rev-vdW-DF2 predicts that the AlCl2/Mo(110) adsorption system (remark: some starts fell apart, so it may be short-lived) has a minimum bond length from adsorbed-species aluminum to surface molybdenum of 2.54 Å, a minimum bond length from adsorbed-species chlorine to surface molybdenum of 2.60 Å and a longest intra-adsorbate Al-Cl bond length of 2.30 Å.